Simulation summary

Nb on Zr's site next to Si on Zr's site in monoclinic ZrO2 [P21/c] (charge 0, spin 1/2, about C1 symmetry, nucleus: Si with 4 O at 1.64 to 1.72 Å, part of the defect, 3.8 Å from the atom with the most spin) was studied in r2SCAN on HSE06 geometries, where its Voronoi atomic spin population ρ equals 0.001 electrons. Within PBEsol on HSE06 geometries, a substitutional vanadium impurity at the Hf site in m-HfO$_{2}$ (charge 0, spin 1/2, about C1 symmetry, nucleus: V with 7 O at 1.84 to 2.34 Å, part of the defect and with the most spin) is found to have a Voronoi atomic spin population ρ of 0.974 electrons. Substitutional Au neighboring vanadium at an interstitial site in diamond cubic Si [Fd$\bar{3}$m] (charge +2, spin 1, about C2v symmetry, nucleus: V with 9 Si at 2.45 to 2.77 Å and 1 Au at 2.75 Å, part of the defect and with the most spin) was studied in r2SCAN on HSE06 geometries, where its Voronoi atomic spin population ρ equals 1.953 electrons. Within DFT-HSE06, vanadium (V, which isn't a vacancy) on Hf's site in HfSiO4 [I41/amd] (charge -2, spin 3/2, about C2v symmetry, nucleus: Si with 4 O at 1.60 to 1.64 Å, 3.49 Å from the atom with the most spin, mean of 2 alike) is found to have a Voronoi atomic spin population ρ of 0.003 electrons, a p contribution to the site's PAW-sphere spin magnetisation of 0.001 electrons and a d contribution to the site's PAW-sphere spin magnetisation of 0.001 electrons. A substitutional P impurity at the Si site neighboring a substitutional vanadium impurity at the Si site in 4H-SiC (4H polytype, charge 0, spin 1, on the quasi-cubic site of Si and the quasi-cubic site of Si, about C1 symmetry, nucleus: C with 3 Si at 1.84 to 1.85 Å and 1 V at 2.05 Å, 2.05 Å from the atom with the most spin) was studied in r2SCAN on HSE06 geometries, where its Voronoi atomic spin population ρ equals 0.003 electrons. Within DFT-HSE06, a substitutional Co impurity at the Al site (Co$_{Al}$) in 2H-AlN (charge -1, spin 3/2, about C3v symmetry, nucleus: Co with 4 N at 2.02 to 2.03 Å, part of the defect and with the most spin) is found to have a Voronoi atomic spin population ρ of 2.654 electrons, a site-projected net spin of s character (PAW sphere) of 0.012 electrons, a p contribution to the site's PAW-sphere spin magnetisation of 0.069 electrons and a d contribution to the site's PAW-sphere spin magnetisation of 2.510 electrons. Substitutional Mn (Mn$_{Ge}$) in Ge-I (at the measured lattice, charge -1, spin 2, about Cs symmetry, nucleus: Ge with 4 Ge at 2.43 to 2.45 Å, 4.04 Å from the atom with the most spin) was studied in DFT-HSE06, where its Voronoi atomic spin population ρ equals 0.003 electrons, its site-projected net spin of s character (PAW sphere) equals 0.004 electrons, its p contribution to the site's PAW-sphere spin magnetisation equals 0.002 electrons and its d contribution to the site's PAW-sphere spin magnetisation equals -0.002 electrons. A substitutional Fe impurity at the Ga site neighboring a substitutional Mg impurity at the Ga site (Fe$_{Ga}$–Mg$_{Ga}$) in hexagonal GaN (charge -1, spin 5/2, about Cs symmetry, nucleus: Mg with 4 N at 2.03 to 2.05 Å, part of the defect, 3.16 Å from the atom with the most spin) was studied in PBEsol on HSE06 geometries, where its Voronoi atomic spin population ρ equals 0.013 electrons. Cr on Al's site in alpha-Al2O3 [R-3c] (charge +1, spin 1, about C1 symmetry, nucleus: Al with 6 O at 1.83 to 2.02 Å, 2.83 Å from the atom with the most spin) was studied in DFT-HSE06, where its Voronoi atomic spin population ρ equals 0.001 electrons and its site-projected net spin of s character (PAW sphere) equals 0.001 electrons. A substitutional Ni impurity at the Sn site (Ni$_{Sn}$) in rutile SnO$_{2}$ (charge -1, spin 3/2, about D2h symmetry, nucleus: Sn with 6 O at 2.05 to 2.09 Å, 3.67 Å from the atom with the most spin, mean of 4 alike) was studied in DFT-HSE06 (remark: the ground state is unsure), where its Voronoi atomic spin population ρ equals 0.001 electrons, its d contribution to the site's PAW-sphere spin magnetisation equals 0.002 electrons and its f component of the site's PAW-sphere spin magnetisation equals 0.001 electrons.